First-principles data

| Formula | Symmetry | System | Functional | Result |
|---|---|---|---|---|
| α-vanadia | Pmmn | [010], [100] shear strain component = +2.25% | HSE06+BSE | EB of the lowest-lying direct exciton 1.207 eV; optical gap (lowest bright exciton) 2.981 eV |
| ZnSc₂O₄ | R3m | - | r2SCAN+D3(BJ)-ATM | conduction-band effective mass 0.80 mₑ |
| zinc silicon nitride | I-42d | ε_biax = +1% in the (001) plane, all other strains zero | DD-r2SCANH | theoretical minimum direct energy gap 5.347 eV |
| palmierite-type Nb₂Ba₃O₈ | R-3m | under biaxial strain of -1% in the (10-10) plane | HSE | theoretical minimum direct energy gap 6.259 eV |